Calculated properties

Within DFT-r2SCAN, the (010) surface of sodium selenate (#70) (12.9 Å thick film) is found to have a mean distance to the nearest neighbour of 1.837 Å, a distance between the film's outermost nuclei of 12.05 Å and a shortest distance between two atoms of 1.636 Å. The (110) surface of Ti2ZnSn (Pmmm) (11.8 Å film) was studied in DFT-PBEsol, where its mean distance to the nearest neighbour equals 2.774 Å, its distance between the film's outermost nuclei equals 10.28 Å and its shortest distance between two atoms equals 2.702 Å. The (010) surface of ordered ZrSi0.5Ge0.5 (#31) (14.0 Å thick film) was studied in DFT-PBEsol, where its mean distance to the nearest neighbour equals 2.609 Å, its distance between the film's outermost nuclei equals 12.28 Å and its shortest distance between two atoms equals 2.515 Å. Within DFT-PBEsol, the (010) surface of Al4PAs2Sb (#8) (6.1 Å thick film) is found to have a mean distance to the nearest neighbour of 2.430 Å, a distance between the film's outermost nuclei of 4.880 Å and a shortest distance between two atoms of 2.328 Å. The (110) surface of face-centered cubic tin (6.8 Å thick film) was studied in DFT-PBE, where its mean distance to the nearest neighbour equals 3.072 Å, its distance between the film's outermost nuclei equals 4.352 Å and its shortest distance between two atoms equals 3.072 Å. The (10-10) surface of AuFeTe2 (#164) (14.3 Å thick film) was studied in DFT-PBEsol (remark: doubtful), where its mean distance to the nearest neighbour equals 2.619 Å, its distance between the film's outermost nuclei equals 12.96 Å and its shortest distance between two atoms equals 2.519 Å. Within DFT-PBEsol, the (100) surface of InCu3O2 (#3) (4.5 Å thick film) is found to have a mean distance to the nearest neighbour of 1.880 Å, a distance between the film's outermost nuclei of 3.106 Å and a shortest distance between two atoms of 1.768 Å. The (100) surface of ε-Ag3Sn (#59) (4.9 Å thick film) was studied in DFT-PBE, where its mean distance to the nearest neighbour equals 2.986 Å, its distance between the film's outermost nuclei equals 2.592 Å and its shortest distance between two atoms equals 2.983 Å. Within DFT-PBE, the (11-20) surface of CuPt-type In0.5Al0.5P (6.1 Å thick film) is found to have a mean distance to the nearest neighbour of 2.404 Å, a distance between the film's outermost nuclei of 4.656 Å and a shortest distance between two atoms of 2.340 Å. Within DFT-PBE, the (100) surface of ZrSnTe (P4/nmm) (10.3 Å film) is found to have a mean distance to the nearest neighbour of 2.965 Å, a distance between the film's outermost nuclei of 8.746 Å and a shortest distance between two atoms of 2.876 Å. Within DFT (LDA), the (100) surface of IrSbS (#31) (5.8 Å thick film) is found to have a mean distance to the nearest neighbour of 2.343 Å, a distance between the film's outermost nuclei of 3.850 Å and a shortest distance between two atoms of 2.215 Å. Within DFT-PBEsol, the (010) surface of Pd3P (#62) (11.1 Å thick film) is found to have a mean distance to the nearest neighbour of 2.307 Å, a distance between the film's outermost nuclei of 9.913 Å and a shortest distance between two atoms of 2.280 Å. The (11-20) surface of TaWN2 (P3m1) (7.6 Å film) was studied in DFT-PBEsol (remark: doubtful: the cells may differ in a second way, such as a distortion that only some of them made, so their differences needn't come from the stated change), where its mean distance to the nearest neighbour equals 1.992 Å and its shortest distance between two atoms equals 1.928 Å. A nanosheet of ordered SnSe0.75S1.25 (#8) (1 layer thick) was studied in PBE+D3(BJ), where its mean distance to the nearest neighbour equals 2.621 Å, its height between the outermost atoms equals 3.282 Å, its lattice constant a equals 7.449 Å and its lattice constant b equals 12.89 Å. The (010) surface of CoAl6 (Immm) (3.8 Å film) was studied in DFT-PBE, where its mean distance to the nearest neighbour equals 2.482 Å, its distance between the film's outermost nuclei equals 4.310 Å and its shortest distance between two atoms equals 2.365 Å. Within DFT-r2SCAN, the (100) surface of PtCu5 (C2/m) (5.2 Å film) is found to have a mean distance to the nearest neighbour of 2.493 Å, a distance between the film's outermost nuclei of 3.427 Å and a shortest distance between two atoms of 2.469 Å. Within DFT-PBEsol, the (11-20) surface of CoCu (#187) (7.4 Å thick film) is found to have a mean distance to the nearest neighbour of 2.360 Å, a distance between the film's outermost nuclei of 6.150 Å and a shortest distance between two atoms of 2.296 Å. Within DFT-PBE, the (100) surface of Pd2Ni3 (#12) (11.2 Å thick film) is found to have a mean distance to the nearest neighbour of 2.527 Å, a distance between the film's outermost nuclei of 10.14 Å and a shortest distance between two atoms of 2.493 Å. Within DFT-PBE, a film with its surfaces parallel to the (100) planes of TaTiSi2 (around 7 Å in thickness, indices relative to the ordered structure's axes, outermost Ti exchanged for Nb) is found to have a mean distance to the nearest neighbour of 2.582 Å, a height between the outermost atoms of 5.489 Å and a distance from a replaced site to the nearest atom of the rest of the film of 2.534 Å. Within DFT-PBEsol, the (100) surface of LiFeP (#129) (9.1 Å thick film) (remark: doubtful) is found to have a mean distance to the nearest neighbour of 2.314 Å, a distance between the film's outermost nuclei of 7.343 Å and a shortest distance between two atoms of 2.130 Å. The (010) surface of ordered Hf0.25Zr0.75O2 (#71) (3.5 Å thick film) was studied in DFT-PBE, where its mean distance to the nearest neighbour equals 2.061 Å, its distance between the film's outermost nuclei equals 2.575 Å and its shortest distance between two atoms equals 2.044 Å. The (110) surface of ordered Hf0.5Ti0.5Si2 (#22) (4.3 Å thick film) was studied in DFT-PBE, where its mean distance to the nearest neighbour equals 2.473 Å, its distance between the film's outermost nuclei equals 3.091 Å and its shortest distance between two atoms equals 2.403 Å. Within DFT-PBE, the (11-20) surface of Cd2Zn2SeTe3 (#160) (6.7 Å thick film) is found to have a mean distance to the nearest neighbour of 2.635 Å, a distance between the film's outermost nuclei of 5.108 Å and a shortest distance between two atoms of 2.611 Å. Within DFT-PBEsol, the (11-20) surface of Hg2SeTe (P3m1) (8.9 Å film) is found to have a mean distance to the nearest neighbour of 2.647 Å, a distance between the film's outermost nuclei of 7.444 Å and a shortest distance between two atoms of 2.587 Å.